Simulation summary

At the r²SCAN+U level, SnSc$_2$CoO$_6$ (R3) shows a magnitude of the spin contribution to the cobalt magnetic moment in the presence of SOC of 2.60 μB.